Task: estimate the vdW-DF2 result for AlC2InSn4 (#187).
Answer: calculated bandgap 0.00 eV